Computed values

monoclinic indium(I) chloride (InCl) (P21/m) by r²SCAN → density 4.227 g/cm³, average nearest-neighbor distance 2.815 Å, mean interatomic distance between chlorine and its 5 nearest neighbouring atoms 3.084 Å [observed: InCl (cubic, P213): density 4.19 g/cm³ (298 K)]
rhombohedral tungsten telluride (WTe2) (R3m), free-standing 2D crystal, 1L by rVV10 → conduction band minimum below the vacuum level 3.8 eV
monoclinic WSSe (C2/m), free-standing 2D crystal, 2-layer slab by PBE+D3(BJ) → average nearest-neighbor distance 2.450 Å, z_max − z_min of the atomic positions 9.701 Å, mean interlayer spacing ⟨d⟩ 6.293 Å
γ-TiAl (P4/mmm) by GGA-PBE → mean atomic volume 16 Å^3/atom
hexagonal strontium titanium oxide (SrTiO3) (P63/mmc), neutral Ti monovacancy (site 1 of 2), supercell size: 30 atoms by HSE → calculated width of the largest electronic gap close to EF 3.041 eV, calculated HOMO-LUMO gap 0.000 eV, max. atomic spin moment ms 0.487 μB [observed: undoped SrTiO3 (perovskite): band gap 3.2 eV (indirect, approximate)]
HfSnSe4 (P-3m1), neutral Hf-on-Sn antisite, 24-atom cell, from the pure elements by PBE+D3(BJ) → defect formation enthalpy ΔHf -2.4 eV
cubic MnPd2Li (Fm-3m), (110) surface, film thickness 4.3 Å by GGA-PBEsol → surface formation energy 1.4 J m-2
Fe2Ni (P-3m1), (10-11) surface, 4.0 Å film by GGA-PBE → net magnetization 2.1 Bohr magnetons per atom